Computed values

r2SCAN gives La2Pt4InSn3 (space group P-4m2) a cell volume per atom of 23 Å3/atom.
r2SCAN predicts that LaLu₂TaO₇ (space group Cmcm, orthorhombic) (-0.75% (001) biaxial strain) has a longest Ta–neighbour distance in the first coordination sphere of 2.012 Å and a lattice strain Δd/d_0 of the (001) planes of 0.517 %.